DFT results

According to LDA, InAlN₂ (P3m1) (+0.75% biaxial strain in the (0001) plane) has a strain normal to the (0001) plane of -0.452 %. At the PBE level, Al₄PAs₃ (Amm2) shows a volume of 23.1 Å³/atom.